Computed values

r²SCAN on HSE06 geometries gives a Cu-on-B substitution in c-boron nitride (charge +1, spin 3/2, about Td symmetry, nucleus: N with 4 B at 1.55 to 1.57 Å, 3.97 Å from the atom with the most spin, mean of 12 alike) (remark: in a test radical the isotropic part was over 25% off the all-electron value) an isotropic part of the nitrogen-14 hyperfine tensor of 1.90 MHz and a ¹⁴N anisotropic hyperfine constant b (A∥ = a + 2b) of 0.84 MHz.
r2SCAN meta-GGA predicts that a Zn atom (bonded to 4 O; 2.41 Å from the defect) at an O vacancy holding one H (charge +1; as H on metal; the missing O was bonded to 1 Ga and 3 Zn; nearest metals Zn at 1.8 Å, Zn at 1.9 Å, Zn at 2.8 Å, Ga at 3.0 Å and Zn at 3.2 Å) in gallium zinc oxide (amorphous, 1 Ga per 2 Zn) (remark: such values missed their lab check; a learned potential made the glass; includes a lasting rearrangement of the glass) has a zinc-67 quadrupolar coupling C_Q of 42.7 MHz and an electric-field-gradient (EFG) asymmetry η of 0.27.